Calculated properties

Crystal; Symmetry; System; Functional; Remark; Result
Ga2AlAs3; Imm2; +1% biaxial strain in the (001) plane; SevenNet-l3i5 (machine-learned potential); -; "strain energy 1.255 meV per atom; average in-plane stress (tensile positive) 0.843 GPa"
CdB2HfO6; R-3; +2.4% biaxial strain in the (0001) plane; MACE-MPA-0 (machine-learned potential); -; "strain energy 10.93 meV per atom; average in-plane stress (tensile positive) 6.445 GPa"
Ge₃Si; P3m1; +3.6% uniaxial strain along [11-20]; Tersoff (force field); -; "strain energy 12.51 meV per atom; σ (uniaxial, tension positive) 5.051 GPa"
ferroelectric NaNO₂; -; -2.4% biaxial strain in the (100) plane; LDA; -; "strain energy 3.778 meV per atom; average in-plane stress (tensile positive) -2.026 GPa"
KLuS2; R-3m; -3% biaxial strain in the (10-10) plane; r²SCAN; -; "strain energy 15.43 meV per atom; average in-plane stress (tensile positive) -3.482 GPa"
Ga₃AlO₆; R3; +1% biaxial strain in the (0001) plane; PET-OMat-S (machine-learned potential); -; "strain energy 2.644 meV per atom; average in-plane stress (tensile positive) 4.291 GPa"
NaMnAs; P4/nmm; +4.5% shear strain between [110] and [001]; MACE-MPA-0 (machine-learned potential); doubtful: it relaxed to a cell whose proportions differ from the given one's by over 8%; "strain energy 2.829 meV per atom; shear stress 1.049 GPa"
WMoS4; P-6m2; +0.75% biaxial strain in the (0001) plane; r2SCAN+rVV10; -; "strain energy 1.825 meV per atom; average in-plane stress (tensile positive) 2.208 GPa"
spinel MgGa₂O₄; -; +4.5% biaxial strain in the (001) plane; PET-MAD-S 1.6+D3(BJ) (machine-learned potential); -; "strain energy 22.61 meV per atom; average in-plane stress (tensile positive) 7.820 GPa"
zinc-blende AlSb; -; -1.2% biaxial strain in the (001) plane; PBE; -; "strain energy 2.236 meV per atom; average in-plane stress (tensile positive) -0.985 GPa"
NaZnAs; P4/nmm; +2.25% biaxial strain in the (001) plane; r²SCAN; -; "strain energy 5.905 meV per atom; average in-plane stress (tensile positive) 2.119 GPa"
CuFePt₂F₁₂; P-1; -2.25% uniaxial strain along [100], other dimensions held; MACE-MPA-0 (machine-learned potential); -; "strain energy 1.135 meV per atom; σ (uniaxial, tension positive) -1.140 GPa"
Cs2TaNbO6; Pmm2; -2.4% biaxial strain in the (001) plane; PET-MAD-S 1.6+D3(BJ) (machine-learned potential); -; "strain energy 13.11 meV per atom; average in-plane stress (tensile positive) -5.028 GPa"
CsNaF₂; R-3m; +1.5% biaxial strain in the (0001) plane, other dimensions held; revPBE; -; "strain energy 1.432 meV per atom; average in-plane stress (tensile positive) 0.731 GPa"
Sn₃Si₄Ge₇; R3m; +1% biaxial strain in the (0001) plane; CHGNet 0.3.0 (machine-learned potential); doubtful: it relaxed to a cell whose proportions differ from the given one's by over 8%; "strain energy 0.854 meV per atom; average in-plane stress (tensile positive) 0.474 GPa"
Sn₂SiGe₃; P3m1; -1.5% biaxial strain in the (0001) plane; PET-OMAD-S (machine-learned potential); -; "strain energy 4.583 meV per atom; average in-plane stress (tensile positive) -1.902 GPa"
Ge₃Si₃N₈; Pm; -2.4% biaxial strain in the (100) plane; MACE-MPA-0 (machine-learned potential); -; "strain energy 16.51 meV per atom; average in-plane stress (tensile positive) -9.812 GPa"
B₂PN; -; freestanding sheet, +3% biaxial strain in its plane; MACE-MPA-0 (machine-learned potential); doubtful: it relaxed to a cell whose proportions differ from the given one's by over 8%; "strain energy 32.59 meV per atom; mean normal membrane stress (tension positive) 4.764 N/m"
PdAu; R-3m; +0.75% biaxial strain in the (10-10) plane; PET-MAD-S 1.6 (machine-learned potential); -; "strain energy 0.761 meV per atom; average in-plane stress (tensile positive) 0.969 GPa"
α-quartz SiO₂; -; +1% biaxial strain in the (0001) plane; PET-OMat-S+D3(BJ) (machine-learned potential); -; "strain energy 0.722 meV per atom; average in-plane stress (tensile positive) 0.911 GPa"
LaAgOS; P3m1; +4.5% shear strain between [1-100] and [0001]; PBE+D3(BJ); -; "strain energy 0.879 meV per atom; shear stress 0.282 GPa"
Sc3AlN4; C2/m; -1.6% biaxial strain in the (001) plane; r²SCAN; -; "strain energy 8.493 meV per atom; average in-plane stress (tensile positive) -8.259 GPa"
MgLa2WO6; R-3; +3.6% biaxial strain in the (11-20) plane, other dimensions held; r²SCAN; -; "strain energy 33.73 meV per atom; average in-plane stress (tensile positive) 11.19 GPa"
CoPd; R-3m; -1.5% uniaxial strain along [0001], other dimensions held; MEAM (force field); -; "strain energy 5.311 meV per atom; σ (uniaxial, tension positive) -8.822 GPa"
K₃BiO₃; P2₁3; -0.75% biaxial strain in the (111) plane; PBEsol; -; "strain energy 0.346 meV per atom; average in-plane stress (tensile positive) -0.277 GPa"
MgZn₅O₆; P31m; -2.25% biaxial strain in the (0001) plane; SevenNet-l3i5+D3(BJ) (machine-learned potential); -; "strain energy 7.923 meV per atom; average in-plane stress (tensile positive) -4.743 GPa"
GeSiO₄; Cmmm; +1% uniaxial strain along [001]; rigid-ion Morse (force field); -; "strain energy 1.124 meV per atom; σ (uniaxial, tension positive) 4.017 GPa"
rhombohedral GeTe; -; +1.5% biaxial strain in the (0001) plane; PBE; -; "strain energy 3.321 meV per atom; average in-plane stress (tensile positive) 1.242 GPa"
SnGeSi₄; Imm2; +1% biaxial strain in the (001) plane; GFN1-xTB (tight binding); -; "strain energy 1.512 meV per atom; average in-plane stress (tensile positive) 1.005 GPa"
Mg₂ZnO₃; Immm; +1.5% biaxial strain in the (001) plane; rigid-ion Morse (force field); -; "strain energy 4.506 meV per atom; average in-plane stress (tensile positive) 5.038 GPa"
rutile VO2; P42/mnm; +3% uniaxial strain along [100], other dimensions held; PET-OMat-S (machine-learned potential); -; "strain energy 8.745 meV per atom; σ (uniaxial, tension positive) 8.941 GPa"
Pb₂BiTaO₆; Amm2; +2.25% shear strain between [001] and [100]; SevenNet-0+D3(BJ) (machine-learned potential); -; "strain energy 0.062 meV per atom; shear stress 0.071 GPa"